{"compound": "Cd₂HgS₂Se(100) surface", "space_group": "Cmc2₁, No. 36", "system": "12.6 Å thick layer", "method": "r²SCAN", "surface energy [J/m2]": 0.40}
{"compound": "Fe₁₁CoB₄", "space_group": "Pm, No. 6", "method": "PET-OMat-S (machine-learned potential)", "volume per atom [Å³ per atom]": 9.7}
{"compound": "V₃W", "space_group": "Fm-3m, No. 225", "system": "neutral vanadium-on-W antisite, 32 atoms/cell", "method": "r²SCAN", "average outward relaxation of the first-neighbor shell around the defect [Å]": -0.022, "maximum atomic displacement in the host lattice [Å]": 0.036}
{"compound": "ScNi₂Ga(110) surface", "space_group": "Fm-3m, No. 225", "system": "8.4 Å thick layer", "method": "r2SCAN+rVV10", "DOS within ~0.2 eV of EF [states/eV per atom]": 0.637}
{"compound": "Cd4Zn2S3Te3", "space_group": "P3m1", "system": "Hg substituting for Cd (site 2 of 4), 1 in 12", "method": "MS0", "remark": "doubtful: it includes the strain energy of another functional's geometry", "substitutional energy [eV]": 0.88}
{"compound": "SrZrPI", "space_group": "R3m, No. 160", "method": "r²SCAN", "volume per atom [Å³ per atom]": 27.6}
{"compound": "SrTcO₃(100) surface", "space_group": "C2/m, No. 12", "system": "12.2 Å thick layer", "method": "HSE", "average nearest-neighbour interatomic distance [Å]": 1.984, "film thickness t from the outermost nuclear positions [Å]": 9.847, "min. internuclear distance [Å]": 1.797}
{"compound": "MgCu₂SiS₄", "space_group": "Pmn2₁, No. 31", "system": "substitutional Sb on the S site (site 2 of 3), sublattice concentration 1/16", "method": "GGA-PBEsol", "remark": "doubtful: the moment doesn't fit the electron count, so bands are partly filled on this k-mesh", "net spin magnetic moment per cell [μ_B]": 0.731, "maximum local spin moment [μ_B]": 0.118}